With HSE06, we obtain for a complex of an oxygen vacancy and a niobium-for-hafnium substitution in m-HfO<sub>2</sub> (charge +2, spin 1/2, on the O site with 3 Hf at a mean 2.08 Å, about C1 symmetry, nucleus: Hf with 7 O at 2.04 to 2.30 Å, 3.48 Å from the atom with the most spin) (remark: hardly checked against measurements for such a metal; the isotropic part lacks core polarization) an isotropic ¹⁷⁷Hf hyperfine coupling a of 19.9 MHz and an axial ¹⁷⁷Hf hyperfine coupling b (A∥ = a + 2b) of 0.85 MHz.